First-principles data

Cl7GeRb3 (#127) by r2SCAN+rVV10 -> m*_DOS (electrons) 1.6 mₑ, effective density of states at the conduction band edge at 300 K 5.1e+19 cm⁻³, spacing of the two lowest CBs 0.05 eV, effective hole mass 9.5 mₑ, hole DOS effective mass 20 mₑ, valence-band effective DOS at 300 K 2.2e+21 cm⁻³
C13H9ClO4 (#4) by r2SCAN+rVV10 -> m*_DOS (electrons) 2.7 mₑ, effective density of states at the conduction band edge at 300 K 1.1e+20 cm⁻³, spacing of the two lowest CBs 0.00 eV, effective hole mass 3.6 mₑ, hole DOS effective mass 6.3 mₑ, valence-band effective DOS at 300 K 3.9e+20 cm⁻³
Bi2CeSe6Tl3 (#12) by r2SCAN+rVV10 -> m*_DOS (electrons) 0.24 mₑ, effective density of states at the conduction band edge at 300 K 2.9e+18 cm⁻³, ΔE to next CB (same spin) 0.59 eV, energy of the opposite-spin conduction band minimum above the CBM 0.01 eV, hole DOS effective mass 21 mₑ, valence-band effective DOS at 300 K 2.3e+21 cm⁻³
InORb (#12) by r2SCAN+rVV10 -> m*_DOS (electrons) 0.70 mₑ, effective density of states at the conduction band edge at 300 K 1.5e+19 cm⁻³, spacing of the two lowest CBs 1.35 eV, effective hole mass 0.93 mₑ, hole DOS effective mass 1.8 mₑ, valence-band effective DOS at 300 K 6.2e+19 cm⁻³
NaTl3W2O8 (P-3m1) by DFT (r2SCAN) -> m*_DOS (electrons) 1.7 mₑ, effective density of states at the conduction band edge at 300 K 5.5e+19 cm⁻³, spacing of the two lowest CBs 0.58 eV, effective hole mass 1.1 mₑ, hole DOS effective mass 1.3 mₑ, valence-band effective DOS at 300 K 3.6e+19 cm⁻³
OSr2Te (#129) by r2SCAN+rVV10 -> m*_DOS (electrons) 0.43 mₑ, effective density of states at the conduction band edge at 300 K 7e+18 cm⁻³, spacing of the two lowest CBs 0.78 eV, effective hole mass 0.84 mₑ, hole DOS effective mass 2.4 mₑ, valence-band effective DOS at 300 K 9.5e+19 cm⁻³
SrCoPuO6 (P-31c) by r2SCAN+U -> m*_DOS (electrons) 10 mₑ, effective density of states at the conduction band edge at 300 K 8.1e+20 cm⁻³, ΔE to next CB (same spin) 0.00 eV, energy of the opposite-spin conduction band minimum above the CBM 0.17 eV, effective hole mass 2.7 mₑ, hole DOS effective mass 3.5 mₑ
Rb2TlAs (P21/m) by r2SCAN+rVV10 -> m*_DOS (electrons) 0.75 mₑ, effective density of states at the conduction band edge at 300 K 1.6e+19 cm⁻³, spacing of the two lowest CBs 0.32 eV, effective hole mass 1.6 mₑ, hole DOS effective mass 3.8 mₑ, valence-band effective DOS at 300 K 1.9e+20 cm⁻³
BrCsF4 (#15) by DFT (r2SCAN) -> m*_DOS (electrons) 9.3 mₑ, effective density of states at the conduction band edge at 300 K 7.2e+20 cm⁻³, spacing of the two lowest CBs 0.00 eV, effective hole mass 10 mₑ, hole DOS effective mass 18 mₑ, valence-band effective DOS at 300 K 1.9e+21 cm⁻³
Na4NpS8Sc3 (#166) by DFT (r2SCAN) -> m*_DOS (electrons) 1.4 mₑ, effective density of states at the conduction band edge at 300 K 4e+19 cm⁻³, ΔE to next CB (same spin) 0.00 eV, effective hole mass 1.2 mₑ, hole DOS effective mass 2.8 mₑ, valence-band effective DOS at 300 K 1.2e+20 cm⁻³
N4SrTiY2 (#63) by DFT (r2SCAN) -> m*_DOS (electrons) 0.97 mₑ, effective density of states at the conduction band edge at 300 K 2.4e+19 cm⁻³, spacing of the two lowest CBs 0.53 eV, effective hole mass 0.81 mₑ, hole DOS effective mass 0.88 mₑ, valence-band effective DOS at 300 K 2.1e+19 cm⁻³
C6CuFeN6Rb2 (#139) by DFT (r2SCAN) -> m*_DOS (electrons) 4.5 mₑ, effective density of states at the conduction band edge at 300 K 2.4e+20 cm⁻³, ΔE to next CB (same spin) 3.07 eV, energy of the opposite-spin conduction band minimum above the CBM 3.06 eV, effective hole mass 3.2 mₑ, hole DOS effective mass 9.3 mₑ
GdIO (#129) by r2SCAN+rVV10 -> m*_DOS (electrons) 4.7 mₑ, effective density of states at the conduction band edge at 300 K 2.5e+20 cm⁻³, ΔE to next CB (same spin) 0.08 eV, effective hole mass 0.76 mₑ, hole DOS effective mass 4.0 mₑ, valence-band effective DOS at 300 K 2e+20 cm⁻³
O6Ra2UZr (#225) by r2SCAN+U -> m*_DOS (electrons) 3.9 mₑ, effective density of states at the conduction band edge at 300 K 1.9e+20 cm⁻³, ΔE to next CB (same spin) 0.00 eV, effective hole mass 5.4 mₑ, hole DOS effective mass 5.2 mₑ, valence-band effective DOS at 300 K 2.9e+20 cm⁻³
Mn4N12OP6 (#217) by DFT (r2SCAN) -> m*_DOS (electrons) 1.0 mₑ, effective density of states at the conduction band edge at 300 K 2.6e+19 cm⁻³, ΔE to next CB (same spin) 0.09 eV, effective hole mass 2.2 mₑ, hole DOS effective mass 4.1 mₑ, valence-band effective DOS at 300 K 2.1e+20 cm⁻³
MnO10P2V2 (#14) by r2SCAN+U -> m*_DOS (electrons) 11 mₑ, effective density of states at the conduction band edge at 300 K 8.9e+20 cm⁻³, ΔE to next CB (same spin) 0.00 eV, effective hole mass 24 mₑ, hole DOS effective mass 17 mₑ, valence-band effective DOS at 300 K 1.7e+21 cm⁻³
C18H8N2 (#14) by r2SCAN+rVV10 -> m*_DOS (electrons) 7.1 mₑ, effective density of states at the conduction band edge at 300 K 4.7e+20 cm⁻³, spacing of the two lowest CBs 0.00 eV, effective hole mass 7.9 mₑ, hole DOS effective mass 9.7 mₑ, valence-band effective DOS at 300 K 7.6e+20 cm⁻³
Fr2KTaTe4 (#121) by r2SCAN+rVV10 -> m*_DOS (electrons) 0.92 mₑ, effective density of states at the conduction band edge at 300 K 2.2e+19 cm⁻³, spacing of the two lowest CBs 0.03 eV, effective hole mass 1.2 mₑ, hole DOS effective mass 2.0 mₑ, valence-band effective DOS at 300 K 6.8e+19 cm⁻³
RbNaZn3O4 (Cm) by DFT (r2SCAN) -> m*_DOS (electrons) 0.30 mₑ, effective density of states at the conduction band edge at 300 K 4e+18 cm⁻³, spacing of the two lowest CBs 3.91 eV, effective hole mass 3.1 mₑ, hole DOS effective mass 4.8 mₑ, valence-band effective DOS at 300 K 2.7e+20 cm⁻³
CaLaMo2O6 (#6) by r2SCAN+U -> m*_DOS (electrons) 5.9 mₑ, effective density of states at the conduction band edge at 300 K 3.6e+20 cm⁻³, ΔE to next CB (same spin) 0.00 eV, effective hole mass 6.1 mₑ, hole DOS effective mass 16 mₑ, valence-band effective DOS at 300 K 1.6e+21 cm⁻³
Li2AgSbSe4 (I-4) by r2SCAN+rVV10 -> m*_DOS (electrons) 0.52 mₑ, effective density of states at the conduction band edge at 300 K 9.5e+18 cm⁻³, spacing of the two lowest CBs 1.37 eV, effective hole mass 1.1 mₑ, hole DOS effective mass 2.7 mₑ, valence-band effective DOS at 300 K 1.1e+20 cm⁻³
N3RaW (#12) by DFT (r2SCAN) -> m*_DOS (electrons) 5.2 mₑ, effective density of states at the conduction band edge at 300 K 3e+20 cm⁻³, spacing of the two lowest CBs 0.50 eV, effective hole mass 2.4 mₑ, hole DOS effective mass 4.7 mₑ, valence-band effective DOS at 300 K 2.6e+20 cm⁻³
BaMnPbS3 (#63) by r2SCAN+rVV10 -> m*_DOS (electrons) 2.5 mₑ, effective density of states at the conduction band edge at 300 K 9.9e+19 cm⁻³, ΔE to next CB (same spin) 0.00 eV, effective hole mass 0.82 mₑ, hole DOS effective mass 1.4 mₑ, valence-band effective DOS at 300 K 4.3e+19 cm⁻³
Ba2LaNaS4 (#10) by r2SCAN+rVV10 -> m*_DOS (electrons) 0.70 mₑ, effective density of states at the conduction band edge at 300 K 1.5e+19 cm⁻³, spacing of the two lowest CBs 1.66 eV, effective hole mass 1.6 mₑ, hole DOS effective mass 3.9 mₑ, valence-band effective DOS at 300 K 2e+20 cm⁻³
O6Pu2Th (#164) by DFT (r2SCAN) -> m*_DOS (electrons) 5.5 mₑ, effective density of states at the conduction band edge at 300 K 3.2e+20 cm⁻³, ΔE to next CB (same spin) 0.12 eV, energy of the opposite-spin conduction band minimum above the CBM 0.99 eV, effective hole mass 6.6 mₑ, hole DOS effective mass 4.4 mₑ
AgCl5NdRb (#15) by r2SCAN+rVV10 -> m*_DOS (electrons) 0.80 mₑ, effective density of states at the conduction band edge at 300 K 1.8e+19 cm⁻³, spacing of the two lowest CBs 0.22 eV, effective hole mass 3.9 mₑ, hole DOS effective mass 3.0 mₑ, valence-band effective DOS at 300 K 1.3e+20 cm⁻³
LaGaPo2 (R-3m) by r2SCAN+rVV10 -> m*_DOS (electrons) 1.4 mₑ, effective density of states at the conduction band edge at 300 K 4e+19 cm⁻³, spacing of the two lowest CBs 0.78 eV, effective hole mass 0.23 mₑ, hole DOS effective mass 0.22 mₑ, valence-band effective DOS at 300 K 2.5e+18 cm⁻³
K2MgS6Sn2 (#12) by r2SCAN+rVV10 -> m*_DOS (electrons) 1.6 mₑ, effective density of states at the conduction band edge at 300 K 4.9e+19 cm⁻³, spacing of the two lowest CBs 0.49 eV, effective hole mass 0.83 mₑ, hole DOS effective mass 6.4 mₑ, valence-band effective DOS at 300 K 4e+20 cm⁻³
Br4O3Rb10 (#139) by r2SCAN+rVV10 -> m*_DOS (electrons) 0.38 mₑ, effective density of states at the conduction band edge at 300 K 5.9e+18 cm⁻³, spacing of the two lowest CBs 0.34 eV, effective hole mass 1.6 mₑ, hole DOS effective mass 4.8 mₑ, valence-band effective DOS at 300 K 2.6e+20 cm⁻³
Br8Li6Zn (#225) by DFT (r2SCAN) -> m*_DOS (electrons) 0.44 mₑ, effective density of states at the conduction band edge at 300 K 7.2e+18 cm⁻³, spacing of the two lowest CBs 2.13 eV, effective hole mass 3.3 mₑ, hole DOS effective mass 11 mₑ, valence-band effective DOS at 300 K 9.6e+20 cm⁻³
C14H12ClNO (#7) by r2SCAN+rVV10 -> m*_DOS (electrons) 9.1 mₑ, effective density of states at the conduction band edge at 300 K 6.9e+20 cm⁻³, spacing of the two lowest CBs 0.00 eV, effective hole mass 4.9 mₑ, hole DOS effective mass 4.6 mₑ, valence-band effective DOS at 300 K 2.4e+20 cm⁻³
SrAl2Si2O8 (P21/c) by DFT (r2SCAN) -> m*_DOS (electrons) 0.47 mₑ, effective density of states at the conduction band edge at 300 K 8.1e+18 cm⁻³, spacing of the two lowest CBs 1.71 eV, effective hole mass 13 mₑ, hole DOS effective mass 13 mₑ, valence-band effective DOS at 300 K 1.2e+21 cm⁻³